single V atom on S-deficient freestanding monolayer 1T-ZrS$_2$, with a closest pair of S atoms removed from the top and bottom surfaces, as-landed position, N$_{sheet}$ = 46 with PBC by r2SCAN+rVV10 → HOMO level, with the atom-side vacuum level as zero -5.24 eV, LUMO energy relative to the vacuum level on the atom's side -4.99 eV
isolated V atom on free-standing monolayer 1H-MoS$_2$ with one ring bounded by three vacant S columns, as-landed position, N$_{sheet}$ = 75 with PBC by HSE06+rVV10 on r2SCAN+rVV10 geometries → HOMO level, with the atom-side vacuum level as zero -5.87 eV, LUMO energy relative to the vacuum level on the atom's side -4.94 eV
one Zr atom on free-standing monolayer 1T-HfSe2 with one Se vacancy in the upper face, where it lands from above, in a periodic sheet of 47 atoms by r2SCAN+rVV10 → HOMO level, with the atom-side vacuum level as zero -4.81 eV, LUMO energy relative to the vacuum level on the atom's side -4.50 eV
one bismuth atom on free-standing monolayer 1H-WS$_2$ with oxygen in place of one sulfur of the upper face, deposited from above, final relaxed position, 81 atoms in the periodic sheet by HSE06+rVV10 on r2SCAN+rVV10 geometries → HOMO level, with the atom-side vacuum level as zero -5.47 eV, LUMO energy relative to the vacuum level on the atom's side -3.88 eV
one V atom on free-standing monolayer 1T-HfSe2 with one Se vacancy in the upper face, where it lands from above, in a periodic sheet of 47 atoms by r2SCAN+rVV10 → HOMO level, with the atom-side vacuum level as zero -4.78 eV, LUMO energy relative to the vacuum level on the atom's side -4.67 eV
one Re atom on free-standing monolayer 1H-MoTe2 with one Te vacancy in the upper face, where it lands from above, in a periodic sheet of 62 atoms by r2SCAN+rVV10 → HOMO level, with the atom-side vacuum level as zero -4.92 eV, LUMO energy relative to the vacuum level on the atom's side -4.35 eV
one Li adatom on freestanding perfect 1H-WSe$_2$ monolayer with the in-plane lattice expanded by 2% biaxially, as-landed position, N$_{sheet}$ = 81 with PBC by r2SCAN+rVV10 (remark: the spin state depends on the k-mesh) → HOMO level, with the atom-side vacuum level as zero -3.68 eV, LUMO energy relative to the vacuum level on the atom's side -3.60 eV
one Cs atom on free-standing monolayer h-BN with a Stone-Wales defect, where it lands from above, in a periodic sheet of 72 atoms by HSE06+rVV10 on r2SCAN+rVV10 geometries (remark: the atom heals the defect) → HOMO level, with the atom-side vacuum level as zero -2.35 eV, LUMO energy relative to the vacuum level on the atom's side -1.77 eV